Simulation summary

| crystal | space group | case | functional | remark | result | expt. |
|---|---|---|---|---|---|---|
| monoclinic Ge$_{3}$N$_{4}$ | P2$_{1}$/m, No. 11 | - | r²SCAN | - | formation energy 0.24 eV/atom | Ge3N4 (phase not stated): formation enthalpy -61.9 kJ/mol (298 K) |
| monoclinic BiB$_{2}$Se$_{6}$ | P2$_{1}$/c, No. 14 | - | r²SCAN+rVV10 | - | calculated least direct gap 0.88 eV | - |
| hexagonal Th$_{3}$Fe$_{14}$Be | P-62m, No. 189 | - | r²SCAN | - | density 9.08 g/cm³; energy above competing phases 51 meV/atom; cohesive energy 4.80 eV/atom; states at Fermi level 0.68 per eV per atom | - |
| rhombohedral Na$_{2}$Hg$_{2}$Te$_{3}$ | R-3m, No. 166 | start: r²SCAN | G0W0's levels and their symmetry (from r²SCAN, with HSE06's spin-orbit coupling) | - | margin of the class by G0W0 0.13 eV; inversion energy by G0W0 (negative if inverted) -0.18 eV | - |
| GeTeS | P21/c | - | r²SCAN+rVV10 | - | volume 30.6 Å³/atom | - |
| VCrGe2 | Cmmm | - | r²SCAN | - | largest atomic moment 2.54 μB; magnetisation 0.21 T; size of the spin polarisation at Fermi level 3 % | - |
| tetragonal PdIn$_{2}$Se$_{4}$ | I4/mmm, No. 139 | - | r²SCAN+rVV10 | - | calculated band gap 0.00 eV | - |
| YCo2Al2B | P4/mmm | - | r²SCAN | not an altermagnet | spin polarisation of a current along its best direction 0.00 %; largest altermagnetic splitting 0.00 eV; mean altermagnetic splitting 0.000 eV | - |
| trigonal Sc$_{3}$GaO$_{4}$ | P3, No. 143 | - | r²SCAN | - | volume 14.2 Å³/atom | - |
| Rb2TlGaS4 | I-42m | - | r²SCAN | - | shear modulus 15 GPa; Young's modulus 37 GPa | - |
| monoclinic LiGaI$_{4}$ (011) surface | P2$_{1}$/c, No. 14 | - | r²SCAN+rVV10 | - | ionization energy 6.60 eV | - |
| orthorhombic TiMoPt$_{2}$ | Pmma, No. 51 | - | r²SCAN | - | density 14.56 g/cm³; energy above competing phases 62 meV/atom; cohesive energy 6.10 eV/atom; states at Fermi level 0.49 per eV per atom | - |
| orthorhombic TaIrB | Pnma, No. 62 | - | r²SCAN | - | net magnetic moment 0.00 μB/atom | - |
| Cu4In2GaAlS8 | P-4 | light: 638, lifetime: 1, gap: HSE06, bands: semilocal | HSE06, with r²SCAN's spin-orbit correction | - | calculated band gap in the cell 1.85 eV | - |
| trigonal CoPt$_{2}$Te$_{4}$ | P-3m1, No. 164 | - | r²SCAN+rVV10 | - | largest atomic moment 2.10 μB; size of the spin polarisation at Fermi level 17 % | - |
| hexagonal CsMgCl$_{3}$ | - | - | r²SCAN | - | bulk modulus 17 GPa | - |